{"compound": "ZnBe3S2Se2 (11-20) surface", "space_group": "R3m", "system": "3.6 Å film", "method": "PET-OMat-S (machine-learned potential)", "surface energy [J/m2]": 0.23}
{"compound": "PbCdSeTe", "space_group": "R3m", "system": "(11-20) surface, 8.5 Å film", "method": "MS2", "remark": "doubtful: it includes the strain energy of another functional's geometry", "surface energy [J/m2]": 0.29}
{"compound": "CuPt-ordered Ga2PAs (11-20) surface", "space_group": "R3m", "system": "5.9 Å film", "method": "PET-OMat-S (machine-learned potential)", "surface energy [J/m2]": 0.66}
{"compound": "SrMgO2", "space_group": "Pnma", "system": "(001) surface, 10.8 Å film", "method": "rigid-ion Morse (force field)", "surface energy [J/m2]": 1.12}
{"compound": "CoSc3C4 (100) surface", "space_group": "Immm", "system": "3.4 Å film", "method": "r2SCAN meta-GGA", "surface energy [J/m2]": 2.03}
{"compound": "atokite (SnPd3)", "system": "(111) slab, 6.9 Å film", "method": "r2SCAN meta-GGA", "surface energy [J/m2]": 1.25}
{"compound": "InBPSb", "space_group": "P3m1", "system": "(11-20) surface, 5.9 Å film", "method": "PBE+D3", "remark": "doubtful: it includes the strain energy of another functional's geometry", "surface energy [J/m2]": 0.68}
{"compound": "Th3Y (111) surface", "space_group": "Pm-3m", "system": "8.6 Å film", "method": "DFT (PBEsol)", "surface energy [J/m2]": 1.15}
{"compound": "Nb2Ta3 (001) surface", "space_group": "C2/m", "system": "15.4 Å film", "method": "DFT-LDA", "surface energy [J/m2]": 2.70}
{"compound": "Bi2Sb2Se3Te3 (010) surface", "space_group": "C2/m", "system": "6.3 Å film", "method": "DFT (PBEsol)", "surface energy [J/m2]": 0.52}
{"compound": "NbTaN (100) surface", "space_group": "P4/nmm", "system": "6.3 Å film", "method": "r2SCAN meta-GGA", "remark": "doubtful: it includes the strain energy of another functional's geometry", "surface energy [J/m2]": 2.55}
{"compound": "Ti2SiGe (010) surface", "space_group": "C2/m", "system": "9.1 Å film", "method": "DFT (PBEsol)", "surface energy [J/m2]": 1.78}
{"compound": "ferroelectric TaLiO3 (11-20) surface", "space_group": "R3c", "system": "5.1 Å film", "method": "DFT (PBE)", "remark": "doubtful: it includes the strain energy of another functional's geometry", "surface energy [J/m2]": 0.90}
{"compound": "ZnMgO2 (010) surface", "space_group": "Pmc2_1", "system": "11.2 Å film", "method": "DFT (PBEsol)", "surface energy [J/m2]": 1.30}
{"compound": "Hf3Ge2", "space_group": "P4/mbm", "system": "(100) surface, 3.6 Å film", "method": "DFT (PBEsol)", "surface energy [J/m2]": 2.40}
{"compound": "tetragonal GeAs (100) surface", "system": "5.6 Å film", "method": "DFT (PBE)", "surface energy [J/m2]": 0.57}
{"compound": "rock-salt CaS (001) surface", "system": "8.5 Å film", "method": "WC", "remark": "doubtful: it includes the strain energy of another functional's geometry", "surface energy [J/m2]": 0.49}
{"compound": "Sn2Si2Ge3C (010) surface", "space_group": "Cm", "system": "5.8 Å film", "method": "r2SCAN meta-GGA", "remark": "doubtful: it includes the strain energy of another functional's geometry", "surface energy [J/m2]": 0.58}
{"compound": "ZnSnAsSb", "space_group": "R3m", "system": "(11-20) surface, 10.6 Å film", "method": "PW91", "remark": "doubtful: it includes the strain energy of another functional's geometry", "surface energy [J/m2]": 0.47}
{"compound": "CeHfN2", "space_group": "P4/mmm", "system": "(110) surface, 4.8 Å film", "method": "MACE-MPA-0 (machine-learned potential)", "surface energy [J/m2]": 0.67}
{"compound": "β1-ZnNi (110) surface", "space_group": "P4/mmm", "system": "7.5 Å film", "method": "RPBE", "remark": "doubtful: it includes the strain energy of another functional's geometry", "surface energy [J/m2]": 1.34}
{"compound": "AlIn2AsSb2 (010) surface", "space_group": "Imm2", "system": "13.2 Å film", "method": "DFT-LDA", "surface energy [J/m2]": 0.54}
{"compound": "2H-GaP (10-10) surface", "system": "13.2 Å film", "observed": "GaP (zinc-blende, F-43m): surface energy = 1.9 J/m² ((110) face)", "method": "PET-OMat-S (machine-learned potential)", "surface energy [J/m2]": 0.65}
{"compound": "Au", "space_group": "Fm-3m", "system": "(001) surface, 10.2 Å film", "observed": "Au (Fm-3m): mean surface energy = 1.35 J/m²", "method": "SevenNet-0 (machine-learned potential)", "surface energy [J/m2]": 0.91}